Task: estimate the r²SCAN result for SnNiLaLi (F-43m, No. 216).
Answer: 5d orbital population per La atom (occupied states) 2.7, band center ε_5d − E<sub>VBM</sub> of occupied La states -1.72 eV, 4f orbital population per La atom (occupied states) 0.2, band center ε_4f − E<sub>VBM</sub> of occupied La states -1.19 eV, 3d orbital population per Ni atom (occupied states) 8.9 and band center ε_3d − E<sub>VBM</sub> of occupied Ni states -1.18 eV

Q: What does r2SCAN+rVV10 give for C9H14N4O3 (Pc)?
A: The 2p orbital population per C atom (occupied states) is 2.7, the band center ε_2p − E<sub>VBM</sub> of occupied C states is -5.34 eV, the 1s orbital population per H atom (occupied states) is 0.7, the band center ε_1s − E<sub>VBM</sub> of occupied H states is -5.36 eV, the 2p orbital population per O atom (occupied states) is 4.5 and the band center ε_2p − E<sub>VBM</sub> of occupied O states is -3.38 eV.

Task: estimate the r²SCAN result for Fe<sub>2</sub>Sb<sub>3</sub>Se (Pm, No. 6).
Answer: 3d orbital population per Fe atom (occupied states) 6.9, normalized first moment of the occupied Fe 3d projected density of states about E<sub>F</sub> -2.09 eV, 5s orbital population per Sb atom (occupied states) 1.7, normalized first moment of the occupied Sb 5s projected density of states about E<sub>F</sub> -9.40 eV, 5p orbital population per Sb atom (occupied states) 3.3 and normalized first moment of the occupied Sb 5p projected density of states about E<sub>F</sub> -3.22 eV

Task: estimate the r²SCAN result for NbGaMg<sub>2</sub>N<sub>4</sub> (Pmn2<sub>1</sub>, No. 31).
Answer: 4s orbital population per Ga atom (occupied states) 0.8, band center ε_4s − E<sub>VBM</sub> of occupied Ga states -7.75 eV, 4p orbital population per Ga atom (occupied states) 1.0, band center ε_4p − E<sub>VBM</sub> of occupied Ga states -2.94 eV, 4d orbital population per Nb atom (occupied states) 3.0 and band center ε_4d − E<sub>VBM</sub> of occupied Nb states -2.71 eV

Q: What does r2SCAN+rVV10 give for PaRb<sub>3</sub>S<sub>4</sub> (Cmmm, No. 65)?
A: The 4p orbital population per Rb atom (occupied states) is 6.0, the band center ε_4p − E<sub>VBM</sub> of occupied Rb states is -10.24 eV, the 6d orbital population per Pa atom (occupied states) is 2.7, the 5f orbital population per Pa atom (occupied states) is 1.7, the band center ε_5f − E<sub>VBM</sub> of occupied Pa states is -0.99 eV and the 3p orbital population per S atom (occupied states) is 4.8.

Task: estimate the r²SCAN result for Al<sub>2</sub>Sc<sub>6</sub>N (Fm-3m, No. 225).
Answer: 3d orbital population per Sc atom (occupied states) 1.8, normalized first moment of the occupied Sc 3d projected density of states about E<sub>F</sub> -1.71 eV, 3p orbital population per Al atom (occupied states) 2.8, normalized first moment of the occupied Al 3p projected density of states about E<sub>F</sub> -1.96 eV, 2p orbital population per N atom (occupied states) 4.2 and normalized first moment of the occupied N 2p projected density of states about E<sub>F</sub> -4.81 eV

Q: What does r2SCAN+rVV10 give for TlNaCs<sub>2</sub>Cl<sub>4</sub> (P2/m, No. 10)?
A: The 5p orbital population per Cs atom (occupied states) is 6.0, the band center ε_5p − E<sub>VBM</sub> of occupied Cs states is -7.17 eV, the 6s orbital population per Tl atom (occupied states) is 1.9, the band center ε_6s − E<sub>VBM</sub> of occupied Tl states is -3.01 eV, the 6p orbital population per Tl atom (occupied states) is 0.8 and the 3p orbital population per Cl atom (occupied states) is 5.7.

Q: What does r²SCAN give for dibarium germanate (P2<sub>1</sub>/c, No. 14)?
A: The 2p orbital population per O atom (occupied states) is 5.2 and the band center ε_2p − E<sub>VBM</sub> of occupied O states is -1.36 eV.

Q: What does r²SCAN give for MnFeCoGe (F-43m)?
A: The 4s orbital population per Ge atom (occupied states) is 1.4, the normalized first moment of the occupied Ge 4s projected density of states about E<sub>F</sub> is -10.21 eV, the 4p orbital population per Ge atom (occupied states) is 3.4 and the normalized first moment of the occupied Ge 4p projected density of states about E<sub>F</sub> is -4.68 eV.

Task: estimate the r²SCAN result for PdIrLa<sub>4</sub> (P2<sub>1</sub>/m, No. 11).
Answer: 4d orbital population per Pd atom (occupied states) 9.2 and normalized first moment of the occupied Pd 4d projected density of states about E<sub>F</sub> -3.42 eV

Task: estimate the r²SCAN result for Ga<sub>6</sub>NiMg (R-3m, No. 166).
Answer: 3d orbital population per Ni atom (occupied states) 8.8, normalized first moment of the occupied Ni 3d projected density of states about E<sub>F</sub> -2.74 eV, 4s orbital population per Ga atom (occupied states) 1.2, normalized first moment of the occupied Ga 4s projected density of states about E<sub>F</sub> -6.13 eV, 4p orbital population per Ga atom (occupied states) 2.1 and normalized first moment of the occupied Ga 4p projected density of states about E<sub>F</sub> -3.85 eV

Task: estimate the r²SCAN result for AlIn<sub>2</sub>La (P4/mmm, No. 123).
Answer: 5d orbital population per La atom (occupied states) 2.6, normalized first moment of the occupied La 5d projected density of states about E<sub>F</sub> -2.10 eV, 4f orbital population per La atom (occupied states) 0.1, normalized first moment of the occupied La 4f projected density of states about E<sub>F</sub> -1.19 eV, 5s orbital population per In atom (occupied states) 1.1 and normalized first moment of the occupied In 5s projected density of states about E<sub>F</sub> -5.24 eV

Task: estimate the r²SCAN result for Sr2NiSn8 (P4/mmm).
Answer: 3d orbital population per Ni atom (occupied states) 8.9, normalized first moment of the occupied Ni 3d projected density of states about E<sub>F</sub> -2.05 eV, 5s orbital population per Sn atom (occupied states) 1.6, normalized first moment of the occupied Sn 5s projected density of states about E<sub>F</sub> -7.05 eV, 5p orbital population per Sn atom (occupied states) 2.7 and normalized first moment of the occupied Sn 5p projected density of states about E<sub>F</sub> -2.94 eV

Q: What does r²SCAN give for La2PtCu4Ge3 (P-4m2)?
A: The 5d orbital population per La atom (occupied states) is 2.2, the normalized first moment of the occupied La 5d projected density of states about E<sub>F</sub> is -2.68 eV, the 4f orbital population per La atom (occupied states) is 0.2, the normalized first moment of the occupied La 4f projected density of states about E<sub>F</sub> is -1.92 eV, the 5d orbital population per Pt atom (occupied states) is 9.1 and the normalized first moment of the occupied Pt 5d projected density of states about E<sub>F</sub> is -3.12 eV.

Q: What does r2SCAN+rVV10 give for Mg<sub>3</sub>O<sub>5</sub>H<sub>4</sub> (P-3m1, No. 164)?
A: The 2p orbital population per O atom (occupied states) is 5.3, the band center ε_2p − E<sub>VBM</sub> of occupied O states is -2.47 eV, the 1s orbital population per H atom (occupied states) is 0.3 and the band center ε_1s − E<sub>VBM</sub> of occupied H states is -5.86 eV.

Q: What does r²SCAN give for Au<sub>4</sub>Ba<sub>3</sub>Ge<sub>2</sub> (C2/m, No. 12)?
A: The 4p orbital population per Ge atom (occupied states) is 3.6 and the normalized first moment of the occupied Ge 4p projected density of states about E<sub>F</sub> is -2.01 eV.